DFT results

crystal; space group; system; method; electronic DOS in a window of about ±0.4 eV centered on the Fermi energy [states/eV per atom]
BiNiTe; Pmn2_1; -; r²SCAN+rVV10; 0.509
Sr9CaSi6; C2/m; -; GGA-PBEsol; 0.552
TiAu4; C2/m; Pb substituting for Ti, 1 in 6; r²SCAN+rVV10; 0.482
NiNbTe5; P2_1/m; cobalt incorporated on the nickel sublattice, substituted fraction x = 1/4; rVV10; 0.449